First-principles data

La3Mg3Ni2Zn in P-62m, (21-31) surface plane, ISPIN = 1 by r²SCAN → surface energy 1.0 J m-2
Nb2Co3Ge in P63/mmc by r²SCAN → average volume per atom 14 Å3/atom
Rh2ZnTe in P4/nmm by r²SCAN → ρ 8.49 g/cc, energy relative to competing phases 29 meV/atom, cohesive energy of the solid 4.04 eV per atom, DOS at EF 0.32 per eV per atom
K2CaF4 in I4/mmm by r²SCAN → ρ 2.51 g/cc, energy relative to competing phases 36 meV/atom, cohesive energy of the solid 4.50 eV per atom
Zr36Ni11PbN12 in Pmm2 by r²SCAN → G 82 GPa, modulus of elasticity 211 GPa
TbPO4 in P21/c, (011) surface by r²SCAN+rVV10 (remark: 4f levels left out) → semilocal electron affinity χ = E_vac − EC 1.17 eV, IE (semilocal DFT) 7.77 eV
Mg3ScN3 in P63/mmc, neutral vacant N site (Va_N), N-rich regime by r²SCAN → formation enthalpy 3.5 eV
YScSb in P4/nmm by r²SCAN (remark: the magnetic order is undecided) → net magnetic moment μ 0.1 μB per atom